{"compound": "Ti7C3N4", "space_group": "R-3m", "method": "PET-OMAD-S (machine-learned potential)", "bulk modulus [GPa]": 261}
{"compound": "ordered HfS1.5Se0.5", "space_group": "P3m1", "system": "As(S) center (site 1 of 6), 16.7% As substitution", "method": "HSE06+D3(BJ)", "theoretical ε(lowest unoccupied) − ε(highest occupied) [eV]": 0.000}
{"compound": "Cs2IrFCl5", "space_group": "I4mm", "system": "Vac(Cl)× center (site 2 of 2), periodic cell with 36 atoms", "method": "r2SCAN meta-GGA", "total spin moment per cell [μ_B]": 3, "maximum local spin moment [μ_B]": 0.487}
{"compound": "intermetallic Mg2Cd3AgCu2", "space_group": "C222", "method": "DFT (PBEsol)", "remark": "doubtful: the cell and its end members may not have kept one structure", "formation energy referenced to the I4/mmm phases of MgAg2Cu and MgCd2Cu [meV/atom]": -13.63}
{"compound": "ScHf2Pt2", "space_group": "P4/mbm", "system": "neutral Hf-on-Sc antisite, 30-atom cell, from the pure elements", "method": "DFT-LDA", "remark": "doubtful: it includes the strain energy of another functional's geometry", "formation energy [eV]": 0.33}
{"compound": "Ag3Al5", "space_group": "P2/m", "system": "neutral Ag vacancy (next to 6 Ag and 6 Al), 32-atom cell, Ag-rich", "method": "r2SCAN+rVV10", "formation energy [eV]": 0.72}
{"compound": "TiVAs (titanium vanadium arsenide)", "space_group": "P4/nmm", "system": "(100) surface plane, film 10.6 angstroms in thickness", "method": "MS0", "DOS near EF (about ±0.2 eV) [states/eV per atom]": 0.599}
{"compound": "MgZnSe2", "space_group": "Pmc21", "system": "(010) surface, 7.1 Å film", "method": "DFT (PBEsol)", "theoretical min. direct gap [eV]": 2.397}
{"compound": "Pb7F12Cl2", "space_group": "P-6", "system": "Vac(F)× center (1-fold site), periodic cell with 42 atoms", "method": "DFT (PBEsol)", "total spin moment per cell [μ_B]": 1, "maximum local spin moment [μ_B]": 0.087}
{"compound": "intermetallic HfTiNbSn", "system": "(110)-oriented slab, thickness ≈ 12 Å, Pb substituted for the outermost Sn", "method": "HSE12+SOC", "vacuum work function [eV]": 4.43}
{"compound": "Y3PtIn3Sn2", "system": "(10-10) film, about 13 Å thick (on the ordered crystal's own axes)", "method": "HSE12s+SOC", "DOS near EF (about ±0.2 eV) [states/eV per atom]": 0.275}
{"compound": "ScAl2Si", "space_group": "I-4m2", "system": "(100) surface, 7.7 Å film", "method": "r2SCAN+D3(BJ)", "vacuum work function [eV]": 3.87}
{"compound": "ordered In0.2Al0.8P0.8As0.2 (100)", "space_group": "Imm2", "system": "film 7.9 angstroms in thickness", "method": "r2SCAN+D4", "γ_surf [J m⁻²]": 1.00}
{"compound": "Hf3NiGe2 (hafnium nickel germanide)", "space_group": "Pnma", "system": "(100) surface plane, film 5.3 angstroms in thickness", "method": "DFT (PBEsol)", "vacuum work function [eV]": 4.29}
{"compound": "intermetallic MnFe2Ni2 (0001)", "space_group": "R-3m", "system": "film 12.0 angstroms in thickness", "method": "HISS", "remark": "doubtful: it includes the strain energy of another functional's geometry", "γ_surf [J m⁻²]": 1.94}
{"compound": "MnS6F2", "space_group": "C2/m", "method": "r2SCAN+D3(BJ)", "remark": "not the ground state", "conduction-band effective mass [m_0]": 0.90}
{"compound": "HfZrVS6 (hafnium zirconium vanadium sulfide)", "space_group": "R3", "method": "DFT (PBEsol)", "remark": "doubtful: it includes the strain energy of another functional's geometry", "formation energy from the elements [eV atom⁻¹]": -1.32}
{"compound": "AmCl3", "space_group": "P63/m", "system": "(0001) surface, 6.2 Å film", "method": "DFT (PBEsol)", "γ_surf [J m⁻²]": 0.41}
{"compound": "ZrTiSi (zirconium titanium silicide)", "space_group": "P4/nmm", "system": "(100) surface plane, film 9.4 angstroms in thickness", "method": "r2SCAN meta-GGA", "theoretical energy band gap [eV]": 0.00}
{"compound": "Y4O (yttrium oxide)", "space_group": "Pm-3m", "system": "F(O) center, sublattice concentration 1/8", "method": "SevenNet-0 (machine-learned potential)", "substitution energy E_sub [eV]": 0.75}
{"compound": "As3Se4", "space_group": "C2/m", "method": "rVV10", "DOS near EF (about ±0.4 eV) [states/eV per atom]": 0.246}
{"compound": "Mo2Ge3 (molybdenum germanide)", "space_group": "C2/m", "system": "Mo(i)× center, Mo-rich environment, 30 atoms per supercell", "method": "r2SCAN+D3(BJ)", "remark": "doubtful: it includes the strain energy of another functional's geometry", "formation energy [eV]": 0.10}
{"compound": "Pt6In8Si (platinum indium silicide)", "space_group": "R-3", "method": "AM05", "DOS near EF (about ±0.4 eV) [states/eV per atom]": 0.256}
{"compound": "Mg3Cd3Se4Te2", "space_group": "P1", "system": "Vac(Mg)× center (site 1 of 3), 24-atom host supercell, chemical potentials taken from the elemental phases", "method": "HSE06 hybrid DFT", "remark": "doubtful: it includes the strain energy of another functional's geometry", "formation energy [eV]": 5.20}